Hf₂Nb₃CrN₆ in P3m1, no. 156
functional: r2SCAN
magnetization M: 0.21 Bohr magnetons per atom

YFeO₃ in R3̄c, no. 167
functional: PBEsol
magnetization M: 0.54 Bohr magnetons per atom

Li₂MnCl₄ in I4̄2m, no. 121, +2.4% equibiaxial strain in (001)
functional: DD-r2SCANH
magnetization M: 0.71 Bohr magnetons per atom

URh₂Ga₂ in Fmmm, no. 69
functional: HSE06
magnetization M: 0.00 Bohr magnetons per atom